With r2SCAN, we obtain for Na₃SmDy₂S₆ (C2/m, #12) a nearest neighbours (Dy–S) of 2.75 Å, a nearest neighbours (Sm–S) of 2.80 Å and a nearest neighbours (Na–S) of 2.89 Å.